Calculated properties

Task: estimate the DFT (r2SCAN) result for AlInNi2 (P63/mmc).
Answer: mean Bader basin volume (Ni) 15.9 Å³, mean Bader basin volume (In) 17.1 Å³ and mean Bader basin volume (Al) 7.6 Å³

Task: estimate the DFT (r2SCAN) result for AlGaCu2Se2S2 (C2).
Answer: mean Bader basin volume (Cu) 14.5 Å³, mean Bader basin volume (Ga) 13.5 Å³, mean Bader basin volume (Al) 5.8 Å³, mean Bader basin volume (Se) 29.8 Å³ and mean Bader basin volume (S) 26.2 Å³

Q: What does DFT (r2SCAN) give for Ni4NaP3 (P4/mmm)?
A: The mean Bader basin volume (Na) is 7.4 Å³, the mean Bader basin volume (Ni) is 11.6 Å³ and the mean Bader basin volume (P) is 16.2 Å³.

Q: What does DFT (r2SCAN) give for Pt6Co5Mn (P2/m)?
A: The mean Bader basin volume (Mn) is 9.7 Å³, the mean Bader basin volume (Co) is 10.2 Å³ and the mean Bader basin volume (Pt) is 17.3 Å³.

Task: estimate the DFT (r2SCAN) result for Sc5Sb2 (Cmcm).
Answer: mean Bader basin volume (Sc) 16.5 Å³ and mean Bader basin volume (Sb) 40.0 Å³

Q: What does DFT (r2SCAN) give for Ru3Y5 (C2/m)?
A: The mean Bader basin volume (Y) is 17.8 Å³ and the mean Bader basin volume (Ru) is 33.8 Å³.

Q: What does DFT (r2SCAN) give for Mg3Ca4H14 (P-62m)?
A: The mean Bader basin volume (Ca) is 13.3 Å³, the mean Bader basin volume (Mg) is 5.6 Å³ and the mean Bader basin volume (H) is 11.3 Å³.

Task: estimate the DFT (r2SCAN) result for SnPd3Sr2Ge4 (P-4m2).
Answer: mean Bader basin volume (Sr) 18.5 Å³, mean Bader basin volume (Pd) 22.1 Å³, mean Bader basin volume (Sn) 23.4 Å³ and mean Bader basin volume (Ge) 20.4 Å³

Q: What does r2SCAN+rVV10 give for LaCaN (P4/nmm)?
A: The mean Bader basin volume (Ca) is 22.5 Å³, the mean Bader basin volume (La) is 33.5 Å³ and the mean Bader basin volume (N) is 17.9 Å³.

Q: What does r2SCAN+U give for CeNiB2O6 (R-3)?
A: The mean Bader basin volume (Ce) is 15.5 Å³, the mean Bader basin volume (Ni) is 8.8 Å³, the mean Bader basin volume (B) is 1.6 Å³ and the mean Bader basin volume (O) is 13.1 Å³.

Q: What does r2SCAN+rVV10 give for PbAcO2I (P21/m)?
A: The mean Bader basin volume (Pb) is 27.0 Å³, the mean Bader basin volume (Ac) is 24.5 Å³, the mean Bader basin volume (O) is 15.8 Å³ and the mean Bader basin volume (I) is 51.1 Å³.

Task: estimate the r2SCAN+U result for TiSc2NiO6 (R3).
Answer: mean Bader basin volume (Ni) 9.1 Å³, mean Bader basin volume (Sc) 8.5 Å³, mean Bader basin volume (Ti) 6.9 Å³ and mean Bader basin volume (O) 12.6 Å³

Task: estimate the DFT (r2SCAN) result for CuNiYLa (F-43m).
Answer: mean Bader basin volume (La) 22.5 Å³, mean Bader basin volume (Y) 17.0 Å³, mean Bader basin volume (Ni) 24.1 Å³ and mean Bader basin volume (Cu) 22.8 Å³

Task: estimate the DFT (r2SCAN) result for Sn3InNi (C2/m).
Answer: mean Bader basin volume (Ni) 15.4 Å³, mean Bader basin volume (In) 22.9 Å³ and mean Bader basin volume (Sn) 25.3 Å³

Q: What does DFT (r2SCAN) give for SnNi9Hf2 (P4/mmm)?
A: The mean Bader basin volume (Hf) is 11.9 Å³, the mean Bader basin volume (Ni) is 12.5 Å³ and the mean Bader basin volume (Sn) is 14.8 Å³.

Q: What does DFT (r2SCAN) give for Ag3VO4 (I-42m)?
A: The mean Bader basin volume (Ag) is 19.9 Å³, the mean Bader basin volume (V) is 7.5 Å³ and the mean Bader basin volume (O) is 13.5 Å³.

Task: estimate the DFT (r2SCAN) result for Ga3Pt4NiY2 (P-4m2).
Answer: mean Bader basin volume (Y) 15.2 Å³, mean Bader basin volume (Ni) 13.5 Å³, mean Bader basin volume (Pt) 23.3 Å³ and mean Bader basin volume (Ga) 13.6 Å³

Q: What does r2SCAN+rVV10 give for Mn3TeS8 (R-3m)?
A: The mean Bader basin volume (Mn) is 9.2 Å³, the mean Bader basin volume (Te) is 17.1 Å³ and the mean Bader basin volume (S) is 24.3 Å³.

Task: estimate the DFT (r2SCAN) result for Zn2Co3Hf2 (C2/m).
Answer: mean Bader basin volume (Hf) 13.6 Å³, mean Bader basin volume (Co) 15.3 Å³ and mean Bader basin volume (Zn) 14.0 Å³

Task: estimate the DFT (r2SCAN) result for Cs3CeF7 (Cm).
Answer: mean Bader basin volume (Cs) 36.6 Å³, mean Bader basin volume (Ce) 15.5 Å³ and mean Bader basin volume (F) 17.2 Å³

Task: estimate the r2SCAN+rVV10 result for C7H7CuINO2 (P21/c).
Answer: mean Bader basin volume (N) 13.0 Å³, mean Bader basin volume (H) 5.7 Å³, mean Bader basin volume (Cu) 14.3 Å³, mean Bader basin volume (C) 9.3 Å³, mean Bader basin volume (O) 18.0 Å³ and mean Bader basin volume (I) 41.7 Å³

Q: What does DFT (r2SCAN) give for Ag2Pt3 (I4/mmm)?
A: The mean Bader basin volume (Pt) is 16.2 Å³ and the mean Bader basin volume (Ag) is 15.6 Å³.

Q: What does r2SCAN+U give for MnP2O7 (P21/c)?
A: The mean Bader basin volume (Mn) is 6.5 Å³, the mean Bader basin volume (P) is 2.8 Å³ and the mean Bader basin volume (O) is 14.5 Å³.

Task: estimate the r2SCAN+rVV10 result for SnInAgSe3 (Cmcm).
Answer: mean Bader basin volume (Ag) 22.0 Å³, mean Bader basin volume (In) 16.5 Å³, mean Bader basin volume (Sn) 23.3 Å³ and mean Bader basin volume (Se) 28.9 Å³